DFT results

| Compound | System | Method | r_min(W–O), charge state q = +6 [Å] | r_min(W–O), charge state q = +5 [Å] | r_min(W–O), charge state q = +3 [Å] | r_min(W–O), charge state q = +2 [Å] | r_min(W–O), charge state q = +1 [Å] | r_min(W–O), charge state q = 0 [Å] |
|---|---|---|---|---|---|---|---|---|
| α-molybdenum(VI) oxide | interstitial W atom (Wᵢ) | HSE06 hybrid DFT | 1.84 | 1.80 | 1.77 | 1.75 | 1.83 | 1.82 |